corundum-type Ga2O3, Sb_Ga defect, isotropic average, with 1e20 neutral defects per cm³ | PBEsol (partly with r2SCAN force constants) + T-matrix and Boltzmann transport (remark: the same calculation in r2SCAN missed its lab check) | lattice thermal conductivity at 300 K (with only the defect's mass change): 14.6 W/(m K) | lattice thermal conductivity at 300 K (with only the defect's force-constant change): 13.7 W/(m K)
H-adsorbed Pt(111) (θ = 7.5 H/nm², initially adsorbate-free surface), removal of one surface atom as PtH(g), 0.80 nm^2 surface supercell | RPBE//r2SCAN+rVV10 (remark: not checked against measurements; an upper bound; r2SCAN+rVV10's magnetism here may be an artefact) | removal energy (at the easiest site found, with any ligands taken from the surface): 4.66 eV
SiH2OC(CF3)(CHC(CF3)(O))(ads) → SiHOC(CF3)(CHC(CF3)(O))(ads) + H(ads) on Ru(0001) | rev-vdW-DF2 (remark: not checked against measurements) | reaction energy (each species adsorbed separately): -0.08 eV
OH-terminated α-cristobalite SiO2(101) bearing 4.9 single Si–OH groups per square nanometer, surface O atom (bonded to Si, and to Hf of the adsorbate; 0.3 Å below the adsorbate-free surface's top heavy atom) beside the adsorbed product of the step O-Hf(NEtMe)3* + Me2NNH2 → O-Hf(NEtMe)2(NHNMe2)* + HNEtMe (earlier: Hf(NEtMe)4 binds at O-H and loses NEtMe as HNEtMe), surface coverage 0.61 nm⁻² | r2SCAN ΔSCF on r2SCAN+rVV10 geometries (remark: its lab check passed, but had no case like this; the product may have lower forms) | core-level O 1s binding energy (from the vacuum level of the adsorbate-free surface, calibrated to one measured line): 536.17 eV | core-level O 1s binding-energy shift (relative to the substrate's own line): -1.80 eV | initial-state part of the O 1s shift (relative to the substrate's own line): -1.11 eV | final-state (screening) part of the O 1s shift (relative to the substrate's own line): -0.69 eV
CdTe | r2SCAN + 3- and 4-phonon and isotope scattering (remark: not checked against measurements) | mean phonon scattering rate at 300 K (0.5 THz): 5.9 ns⁻¹ | mean phonon scattering rate at 300 K (1 THz): 78 ns⁻¹ | mean phonon scattering rate at 300 K (1.5 THz): 140 ns⁻¹
La,Ta-codoped polar orthorhombic Hf0.5Zr0.5O2 (Pca2₁) with 12.5% La and 12.5% Ta on the cation sites, zero stress, one Hf12Zr12La4Ta4O64 special quasirandom structure (SQS) | DFT (PBEsol) (remark: not checked against measurements; the polar phase is strongly distorted) | lattice constant a: 5.348 Å | lattice constant b: 5.100 Å | lattice constant c: 5.151 Å
am-InGaZnO4 with a surface OH concentration of 6.9 per nm², C atom (in C8H25N4Sn; bonded to 3 H and N; one of 8 alike) of reacted Sn(NMe2)4 (turned into C8H25N4Sn (with H from the slab, on Ga and O)), surface coverage 0.86 nm⁻² | PBEsol ΔSCF on r2SCAN+rVV10 geometries (remark: not checked against measurements; one small patch, and a learned potential made the glass; the surface is metastable, as it has a lower form; other products may be lower) | core-level C 1s binding-energy shift (relative to C bonded to 3 H and N in gaseous Sn(NMe2)4): -0.29 eV
tetragonal (P42/nmc) ZrO2 with Te on 12.5% of the cation sites, stress-free, one quasi-random Zr28Te4O64 cell | HSE06 on r2SCAN+rVV10 geometries (remark: not checked against measurements) | computed band gap (counting any defect levels): 4.34 eV
CH2N on the mixed hafnium/nitrogen-terminated HfN (100) surface | optB88-vdW//rev-vdW-DF2 (remark: the same calculation in rev-vdW-DF2 missed its lab check; the program warned about an electronic state) | formation energy (against CH4(g), NH3(g) and H2(g)): 0.94 eV
reaction HCOOH* → HCO* + OH* on Mo(110) precovered with 1.7 PhEt per nm², 1.75 nm² cell, PhEt: ethylbenzene | rev-vdW-DF2 (remark: this method missed its lab check on clean surfaces' barriers; the search may have missed a lower arrangement of the layer) | activation barrier from the adsorbed reactant: 0.39 eV | reverse activation barrier from the separately adsorbed products: 1.71 eV
gas-phase reaction AlF3(NH2Me) → AlF3 + MeNH2 | PBE0-D3(BJ) (remark: this method missed its lab check) | bond dissociation enthalpy at 298 K: 180.8 kJ/mol | reaction entropy at 298 K and 1 bar: 149 J/(mol K)
yttrium-doped ZrO2 in the polar Pca2_1 phase, Y on 18.8% of cation sites with compensating V_O on 4.69% of O sites, σ = 0, Zr26Y6O61 SQS (one configuration), monodomain, direction 1 = longest axis, direction 3 = +P defined from the fluorite structure | DFT (PBEsol) (remark: not checked against measurements; the polar phase is strongly distorted; a more distorted form of the stress-free polar phase is lower) | piezoelectric constant e33: 0.03 C/m² | piezoelectric constant e31: 1.07 C/m² | piezoelectric constant e32: -0.08 C/m² | piezoelectric constant e15: 0.25 C/m² | piezoelectric constant e24: 0.87 C/m²
Al2O3 film on the GaN(0001) substrate, mean line of the regular Al atoms inside the amorphous Al2O3 in a stack | HSE06 ΔSCF (remark: one small model of the interface; the glass has partly ordered) | core-level Al 2p binding energy (from the valence band maximum of GaN, calibrated to one measured line): 72.97 eV
Si(100)-(2×1), with one H on each dimer atom, C atom (in C5H9O2; bonded to H, O and 2 C) of reacted acetylacetone (enol) (turned into C5H9O2 (with H from the slab, on Si)), coverage 0.85 per nm² | PBEsol ΔSCF on r2SCAN+rVV10 geometries (remark: not checked against measurements; other products may be lower) | core-level C 1s binding-energy shift (relative to C bonded to O and 2 C in gaseous Hacac, 1.25, 1.43 and 1.50 Å from its heavy neighbours): -1.91 eV
4H-SiC in P63mc, interstitial P, 4H polytype, charge +3, no free-carrier scattering, 1e20 defects/cm³ | HSE06 (partly with r2SCAN force constants) + T-matrix and Boltzmann transport (remark: the same calculation in r2SCAN missed its lab check on dopants that give free carriers; the defect's scattering is probably a little low; from a small supercell, whose images affect the defect strongly) | mean phonon-defect scattering rate (2 THz): 0.15 ns⁻¹ | mean phonon-defect scattering rate (3 THz): 0.81 ns⁻¹ | mean phonon-defect scattering rate (4 THz): 2.9 ns⁻¹ | mean phonon-defect scattering rate (6 THz): 25 ns⁻¹ | mean phonon-defect scattering rate (8 THz): 180 ns⁻¹ | mean phonon-defect scattering rate (12 THz): 150 ns⁻¹
β-Si3N4 in P6_3/m, Mn_Si defect, charge -1, spin 2, about Cs symmetry, nucleus: Si with 4 N at 1.69 to 1.75 Å, 3.1 Å from the atom with the most spin, mean of 2 alike | r2SCAN on HSE06 geometries (remark: the isotropic part lacks core polarization) | isotropic ²⁹Si hyperfine coupling a: -6.22 MHz | axial ²⁹Si hyperfine coupling b (A∥ = a + 2b): -0.65 MHz
the reaction CNH* → NH* + C* on Si-terminated tetragonal MoSi2(112) | RPBE//rev-vdW-DF2 (remark: the barrier may be too low, as DFT didn't follow the whole path) | activation barrier from the adsorbed reactant: 1.01 eV
reaction Rh(cod)(Cp)* → Rh(cod)* + (Cp)* on Rh(211), cod: 1,5-cyclooctadiene | optB88-vdW//rev-vdW-DF2 (remark: the same calculation in rev-vdW-DF2 missed its lab check) | activation barrier from the adsorbed reactant: 0.18 eV | energy of the transition state relative to the gas-phase reactant: -2.89 eV
Mg–Ba pair (neutral atoms, isolated), lowest-lying state found, measured from the free-atom dissociation limit | scalar-relativistic CCSD(T) (remark: not checked against measurements) | interaction energy (0.6 Å apart): 744.5 eV | interaction energy (0.7 Å apart): 456.7 eV | interaction energy (0.8 Å apart): 284.8 eV | interaction energy (0.9 Å apart): 185.4 eV | interaction energy (1 Å apart): 126.8 eV | interaction energy (1.1 Å apart): 90.61 eV
COOH* decomposition to CO* + OH* on an Si-terminated PtSi(011) slab with axes labelled so that b < a < c | rev-vdW-DF2 | C-O distance in the transition state (breaking bond): 1.55 Å | magnitude of the transition state's imaginary frequency (rigid slab): 224 cm-1 | net Bader charge on the adsorbate in the transition state: -0.81 e | zero-point correction to the forward barrier: -0.06 eV
NiAl in Pm-3m, step along [010] on the Al-ended (100) surface, unreconstructed, one layer high, from the vicinal (401) surface with terraces 11.4 Å wide, second lowest-energy edge termination in PBEsol at midway chemical potentials, whose least coordinated atom is Al with 6 neighbours, with 0.5 more Al atoms per period than the crystal and its terraces would have | LDA on rescaled PBEsol geometries (remark: such dipoles came out smaller than the few measured ones) | step dipole moment per period (positive if it lowers the work function): -0.083 D
interstitial C at the coincidence interface of Al3Sc(111) with two sheets of graphene, one solute in every 0.87 nm², 3:16 surface cells coincident, 30° twist, graphene lattice strained by 1.8% and 1.8% | r2SCAN+rVV10 (remark: the same calculation in r2SCAN missed its lab check; an idealized interface, with no sites tried inside the graphene; may not be fully relaxed) | Rice-Wang change in the work of separation per solute atom (negative if embrittling) (solute on the Al3Sc fracture surface): 0.01 eV | change in the work of separation per area (solute on the Al3Sc fracture surface): 0.00 J/m²
the reactant complex of the gas-phase oxidative addition Co(CO)3 + HCl → CoHCl(CO)3, doublet | ωB97X-D3(BJ) | Cl-H distance (bond that the reaction breaks): 1.28 Å | Cl-H Mayer bond order (bond that the reaction breaks): 0.95 | Co-Cl distance (bond that the reaction forms): 2.37 Å | Co-Cl Mayer bond order (bond that the reaction forms): 0.35 | Co-H distance (bond that the reaction forms): 2.96 Å | Co-H Mayer bond order (bond that the reaction forms): 0.00
TiN(100) (clean surface), dicarbonyl(methylcyclopentadienyl)(nitrosyl)molybdenum adsorbed on a full inhibitor layer of acetic acid (bound by AcOH → C2H3O2* + ½ H2; 5.6 per nm²), less one molecule per cell,, simulation cell cross-section 1.78 nm² | transition-state theory on r2SCAN+rVV10 (remark: not checked against measurements; its electronic state is in doubt; with estimated vibrations) | Arrhenius activation energy of molecular desorption (250 °C): 1.32 eV | log10 of the prefactor of molecular desorption in s⁻¹ (250 °C): 20.5 | log10 of the rate constant of molecular desorption in s⁻¹ (150 °C): 4.8 | log10 of the rate constant of molecular desorption in s⁻¹ (250 °C): 7.8 | log10 of the rate constant of molecular desorption in s⁻¹ (350 °C): 9.8